{"formula": "amorphous In-Ga-O with In:Ga = 2:1", "case": "O atom (bonded to 1 In and 2 Ga; 3.09 Å from the defect) at interstitial H (charge -1; as H on metal; nearest metals Ga at 1.6 Å, In at 2.5 Å, In at 2.8 Å, In at 3.0 Å and Ga at 3.2 Å)", "xc": "HSE06 on r2SCAN geometries", "remark": "such values missed their lab check; a learned potential made the glass; usually not the lowest form at this charge", "C_Q(¹⁷O) [MHz]": 4.69}
{"formula": "amorphous Ga-Zn-O with Ga:Zn = 1:1", "case": "O atom (bonded to 3 Ga; 2.64 Å from the defect) at an O vacancy holding one H (charge +1; as H on metal; the missing O was bonded to 2 Ga and 1 Zn; nearest metals Ga at 1.8 Å, Zn at 2.0 Å, Ga at 3.1 Å, Ga at 3.5 Å and Zn at 3.6 Å)", "xc": "DFT (r2SCAN)", "remark": "such values missed their lab check; a learned potential made the glass", "C_Q(¹⁷O) [MHz]": 4.18, "EFG asymmetry parameter η": 0.33}
{"formula": "amorphous In-Zn-O with In:Zn = 1:3", "case": "O atom (bonded to 1 In and 3 Zn; 3.35 Å from the defect) at interstitial H (charge +1; as a hydroxyl; nearest metals Zn at 2.4 Å, In at 2.5 Å, Zn at 2.5 Å, In at 2.6 Å and Zn at 3.0 Å)", "xc": "DFT (r2SCAN)", "remark": "such values missed their lab check; a learned potential made the glass", "C_Q(¹⁷O) [MHz]": 0.98, "EFG asymmetry parameter η": 0.60}
{"formula": "a-InGaZnO4 model prepared by cooling at 3 K/ps", "case": "O atom (bonded to 1 In, 1 Ga and 2 Zn at 1.92 to 2.23 Å), defect-free quenched configuration #6", "xc": "r2SCAN with semicore states", "remark": "such values missed their lab check; a learned potential made the glass", "C_Q(¹⁷O) [MHz]": 3.01}
{"formula": "a-InGaZnO (In:Ga:Zn = 5:1:6)", "case": "O atom (bonded to 2 In and 1 Zn; to 3 In and 1 Zn without the defect; 2.53 Å from the defect) at an O vacancy holding one H (charge -1; as H on metal; the missing O was bonded to 3 In and 1 Zn; nearest metals Zn at 1.7 Å, In at 1.9 Å, In at 2.7 Å, Zn at 3.1 Å and In at 3.2 Å)", "xc": "HSE06 on r2SCAN geometries", "remark": "such values missed their lab check; a learned potential made the glass; metals trap two of the electrons, and in HSE06 such forms are almost never as stable as charge +1", "C_Q(¹⁷O) [MHz]": -3.29}
{"formula": "a-InGaZnO (In:Ga:Zn = 3:2:1)", "case": "O atom (bonded to 3 In; 2.78 Å from the defect) at an O vacancy with one H 2.0 Å away (charge -1; as H on metal; the missing O was bonded to 3 In and 1 Ga; the metals nearest to the vacant site are Ga at 1.8 Å, In at 1.8 Å, In at 2.2 Å, In at 2.4 Å and Ga at 3.8 Å)", "xc": "HSE06 on r2SCAN geometries", "remark": "such values missed their lab check; a learned potential made the glass; it may ionize in a larger cell; metals trap two of the electrons, and in HSE06 such forms are almost never as stable as charge +1", "C_Q(¹⁷O) [MHz]": 5.76}
{"formula": "amorphous In-Zn oxide (In:Zn = 5:1)", "case": "O atom (bonded to 2 In and 1 Zn; to 2 In and 2 Zn without the defect; 2.63 Å from the defect) at an O vacancy holding two H (charge +2; as one H on metal and a hydroxyl; the missing O was bonded to 3 In; nearest metals In at 2.0 Å, In at 2.3 Å, In at 2.7 Å, Zn at 2.8 Å and In at 3.5 Å)", "xc": "LAK on r2SCAN geometries", "remark": "such values missed their lab check; a learned potential made the glass; the sign means little, as η is near 1", "C_Q(¹⁷O) [MHz]": -1.60}
{"formula": "amorphous In-Ga-O with In:Ga = 1:2", "case": "O atom (bonded to 3 In and 1 Ga; 2.65 Å from the defect) at interstitial H (charge -1; as H on metal; nearest metals In at 1.8 Å, Ga at 2.3 Å, Ga at 2.5 Å, In at 3.0 Å and In at 3.1 Å)", "xc": "LAK on r2SCAN geometries", "remark": "such values missed their lab check; a learned potential made the glass; usually not the lowest form at this charge; the sign means little, as η is near 1", "C_Q(¹⁷O) [MHz]": -2.39}